{"compound": "a free-standing (100) film of 8 cation layers cut from polar orthorhombic (Pca21) ZrO2", "system": "polar axis c, bare", "method": "r2SCAN+rVV10", "remark": "not checked against measurements", "mean QTAIM charge of the cations in cation plane 1 from the surface (top and bottom averaged) [e]": 2.60, "mean QTAIM charge of the cations in cation plane 2 from the surface (top and bottom averaged) [e]": 2.67, "mean QTAIM charge of the cations in cation plane 3 from the surface (top and bottom averaged) [e]": 2.68, "mean QTAIM charge of the cations in cation plane 4 from the surface (top and bottom averaged) [e]": 2.68}
{"compound": "a free-standing (101) film of 5 cation layers cut from tetragonal (P42/nmc) Hf0.5Zr0.5O2", "system": "indexed on a 3.6 × 3.6 × 5.2 Å cell, Hf and Zr in alternate planes, 1×2 cell, bare", "method": "r2SCAN+rVV10", "remark": "not checked against measurements", "avg. cation Bader charge, cation layer no. 1 from higher-vacuum-level surface [e]": 2.66, "avg. cation Bader charge, cation layer no. 2 from higher-vacuum-level surface [e]": 2.68, "avg. cation Bader charge, cation layer no. 3 from higher-vacuum-level surface [e]": 2.68, "avg. cation Bader charge, cation layer no. 4 from higher-vacuum-level surface [e]": 2.68, "avg. cation Bader charge, cation layer no. 5 from higher-vacuum-level surface [e]": 2.65}
{"compound": "a free-standing (001) film of 2 cation layers cut from monoclinic (P21/c) HfO2", "system": "with 2 H2O taken up on each face per 26 Å² cell", "method": "r2SCAN+rVV10", "remark": "not checked against measurements", "mean QTAIM charge of the cations in cation plane 1 from the surface (top and bottom averaged) [e]": 2.65}